## Ba4Bi2S (#139)
r2SCAN+rVV10 results
quadrupole coupling size (S): 8.36 MHz
highest NQR line (S): 4.18 MHz

## SrAg3Mn4O12 (#204)
r2SCAN+U results
magnetisation: 0.81 T
spin polarisation at Fermi level: 32 %

## Zr6RhZn5 (#71)
r²SCAN results
states at the Fermi level: 0.60 per eV per atom

## RbBiPo2 (#166)
HSE results
theoretical band gap: 0.88 eV